a near-interface Si dangling bond with three N back-bonds at Si<sub>3</sub>N<sub>4</sub> on both polar faces of Al<sub>0.25</sub>Ga<sub>0.75</sub>N (1.0 Å into the amorphous Si3N4 from interface 2, the N face, (000-1), of Al0.25Ga0.75N against Si3N4, total charge 0, reaction: Si-H + NH3 → Si-NH2 + H2) was studied in r²SCAN+rVV10 (remark: one path at one site in one model; not checked against measurements), where its reactant-state energy measured from the neutral passivated site and a gas-phase NH<sub>3</sub> molecule at infinite separation equals -0.05 eV, its energy of the activated complex (ref. charge-neutral passivated site alone and free NH<sub>3</sub>) equals 1.92 eV and its product-state energy referenced to the isolated neutral passivated defect and gaseous NH<sub>3</sub> equals 0.70 eV.